ScTaO4 (scandium tantalate) in P-1, +1% [100] uniaxial strain by LAK => computed band gap 4.11 eV
Tl2SnPbI6 in P4/m by GW (G0W0 from PBE) => computed band gap 1.63 eV
YInV2O8 in I-4 by r2SCAN0 => computed band gap 4.58 eV
PbSiCSn in P3m1 by BLYP+SOC => computed band gap 0.00 eV
BaAl2RuO6 in P21/m by DFT-PBEsol => computed band gap 0.00 eV
SrLaGaO4 (strontium lanthanum gallate) in I4mm, constrained to the SrLaAlO4 lattice by DFT (LDA) => computed band gap 3.14 eV
Sn2NbTiO6 in I4mm, biaxial ε_∥ = -1.5%, (001) plane by DFT-PBEsol => computed band gap 0.00 eV
PbCdSeTe in R3m by DFT-HSE06 => computed band gap 0.51 eV